Calculated properties

r2SCAN on r2SCAN+rVV10 geometries run on nonpolar o-phase (Pbcn) HfO2 (101) film with 8 layers of metal ions and vacuum on both sides, indexed in a 4.9 × 5.7 × 5.2 Å basis, double-sided H2O adsorption, 3 per side per 41 Å² cell (remark: the same calculation in r2SCAN+rVV10 missed its lab check) finished: E_surf (mean of both faces, relative to the crystal and free H2O at 0 K) = -0.1 J/m2, mean H2O uptake energy per molecule, relative to the adsorbate-free film (negative if downhill) = -1.568 eV